Computed values

compound & symmetry & system & theory & result \\
\hline
Gd2Ti2O5Se2 & I4/mmm & - & PBE+U & volume 16 Å³ per atom \\
Hf2SnGeO8 & Immm & (100) plane strained biaxially by +1% & PET-OMAD-S+D3(BJ) (machine-learned potential) & energy relative to the unstrained cell 2.493 meV/atom; mean in-plane stress, positive in tension 3.464 GPa \\
La2Co3Al9 & Cmcm & - & DFT (PBE) & lattice constant a 12.95 Å; lattice constant b 7.621 Å; lattice constant c 9.553 Å \\
M'-YTaO4 & P2/c & (100) plane strained biaxially by +1% & TPSS & hole mass (harmonic mean over directions) 1.905 m_e \\